At the r²SCAN level, an O vacancy with added 2 H near the interface of amorphous Al2O3 on ZnO(11-20) (in the ZnO, 0.5 Å away from interface 1) (remark: one site in one model; one charge is only metastable; the passivant doesn't stay bonded at the defect; the same calculation in HSE06 missed its lab check) shows a +3/+2 CTL relative to the ZnO VBM of -0.40 eV.